DFT results

| crystal | symmetry | case | theory | remark | result |
|---|---|---|---|---|---|
| Ge(111) with a single hydrogen atom chemisorbed on each first-layer germanium atom | - | etch step (*Ge)SiH2Cl + HF(g) → *GeH + SiH2ClF(g) (HF breaking the last Si-Ge back bond), 1.25 nm² surface cell | HSE06-D3(BJ)//r2SCAN+rVV10 with a ωB97M-V cluster correction | not checked against measurements | adsorption energy before reaction (negative if bound) -0.20 eV; reaction energy (from the separated reactants to the separated products) -0.89 eV; reaction energy (from the separated reactants to the adsorbed products, before desorption) -1.15 eV; desorption energy of the gaseous product 0.26 eV |
| amorphous In-Zn oxide (In:Zn = 2:1) | - | O atom (neighbours Zn at 1.92 Å (which has 4 O), In at 2.07 Å (5 O), In at 2.10 Å (6 O), In at 2.42 Å (6 O); 1.86 Å from the defect) at an O vacancy (charge +2; the missing O was bonded to 3 In and 1 Zn; nearest metals Zn at 1.9 Å, In at 2.3 Å, In at 2.6 Å, In at 2.7 Å and In at 3.2 Å), 1 eV broadening, energy scale calibrated to ZnO's measured peak | r2SCAN with half a core hole | such values missed their lab check; a learned potential made the glass | onset of the O K-edge absorption (where the cross-section reaches 0.25 Mb) 531.76 eV; centroid of the O K-edge absorption (over 528 to 548 eV) 538.47 eV; peak energy of the O K-edge absorption (1st of 3 peaks) 533.9 eV; peak energy of the O K-edge absorption (2nd of 3 peaks) 538.0 eV; peak energy of the O K-edge absorption (3rd of 3 peaks) 544.3 eV |
| [M − Me-amd]⁺ EI channel of gas-phase Pd(OH)(Me-amd), e⁻ + Pd(OH)(Me-amd) → Pd(OH)⁺ + Me-amd + 2 e⁻ | - | Me-amd: N,N'-dimethylacetamidinato | ωB97M-V//ωB97X-D3(BJ) | not checked against measurements | thermochemical threshold energy at 0 K 11.52 eV |
| AlH(CH3) adsorbed on the mixed aluminum/nickel-terminated (110) face of NiAl already covered with 3.2 CH2CHCH2 species per square nanometer | - | surface cell area 0.94 nm² | rev-vdW-DF2 | this method missed its lab check on clean surfaces | formation energy (against Al(s) and CH4(g)) -0.60 eV; change in adsorption energy from the clean surface (positive if weaker) -0.11 eV |
| Cl-doped amorphous In-Ga-O (one Cl_O, In:Ga = 1:1) | - | charge +1, as a chloride ion, with Cl bonded to Ga at 2.33 Å, Ga at 2.35 Å | r²SCAN | a learned potential made the glass | highest harmonic wavenumber of the defect's atoms, with the host held 288 cm-1; Bader charge of that Cl -0.66 e |
| wurtzite zinc monoxide | P63mc, No. 186 | silicon–silver defect pair (Si_Zn–Ag_Zn), q = +2, S = 1/2, approximately C1 symmetry | PBEsol on HSE06 geometries | - | net spin on all the Ag atoms 0.31 electrons; net spin on all the O atoms 0.60 electrons; net spin on all the Si atoms 0.00 electrons; net spin on all the Zn atoms 0.09 electrons |
| indium gallium zinc oxide (InGaZnO4) | P2/m, No. 10 | vacancy–nitrogen defect pair (V_Zn–N_O), ordered cation sublattice, O site of 3 In, 1 Zn neighbours (average 2.12 Å), on e⁻ capture the O site of 2 Ga, 2 Zn neighbours (average 1.99 Å), net spin 0 μB in the +3 state and 1 μB in the +2 state | HSE | it has rearranged away from the named sites; the same atoms are lower as another defect | mass-weighted displacement ΔQ between the charge states (+3/+2) 3.18 amu^½ Å; largest displacement of an atom between the charge states (+3/+2) 0.20 Å |
| a Ge dangling bond (backed by two Si and one Ge) near the interface of SiO2 on relaxed Si0.5Ge0.5(001) | - | 0.5 Å into the Si0.5Ge0.5 from interface 2, total charge +1, reaction: Ge-H + H in a bond of the channel → bare Ge + H2 | r²SCAN | one path at one site in one model; the reactants have a lower arrangement; only H's modes are counted; the same calculation in HSE06 missed its lab check | zero-point correction to the forward barrier (with hydrogen) -0.058 eV; zero-point correction to the forward barrier (with deuterium) -0.041 eV; zero-point correction to the reverse barrier (with hydrogen) -0.004 eV; zero-point correction to the reverse barrier (with deuterium) -0.003 eV; zero-point correction to the reaction energy (with hydrogen) -0.054 eV; zero-point correction to the reaction energy (with deuterium) -0.038 eV |
| β-gallium sesquioxide | - | vanadium-for-gallium substitution, charge +1, spin 1/2, on the Ga site with 6 O at a mean 2.00 Å, about Cs symmetry, nucleus: Ga with 4 O at 1.82 to 1.89 Å, 3.34 Å from the atom with the most spin, mean of 2 alike | DD-PBE0 on HSE06 geometries | the isotropic part lacks core polarization | isotropic ⁶⁹Ga hyperfine coupling a 5.31 MHz; axial ⁶⁹Ga hyperfine coupling b (A∥ = a + 2b) 0.40 MHz |
| rutile (titanium(IV) oxide) | - | ruthenium-for-titanium substitution (Ru_Ti), spin magnetic moments of 1 and 2 μB in charge states +3 and +2, respectively | r²SCAN | depends on the cell's size; from an extrapolated curve; such barriers missed their lab check, and real ones can be far lower | classical capture barrier from the configuration-coordinate curves (electron capture at charge +3) 1.16 eV; Marcus capture barrier (electron capture at charge +3) 1.16 eV |
| hydroxyl-terminated bixbyite In2O3(111) with 3.4 bridging OH groups per square nanometer | - | O atom (in C2H6InO3; bonded to C and O) of the adsorbed product of the step O-InMe2* + O3 → O-InMe(CH2-OOOH)* (earlier: InMe3 binds at O-H and loses Me as CH4), coverage = 0.56/nm2 | r2SCAN on r2SCAN+rVV10 geometries | the product may have lower forms | Bader charge of O (ground state) -0.55 e |
| Ag(111) + 6.9 Br/nm² (adsorbed on the bare surface) | - | removal of one surface atom as AgBr(g), 0.86 nm² surface cell | RPBE//r2SCAN+rVV10 | not checked against measurements; a rebuilt layer, which a real surface needn't reach; an upper bound | removal energy (at the easiest site found, with any ligands taken from the surface) 0.73 eV |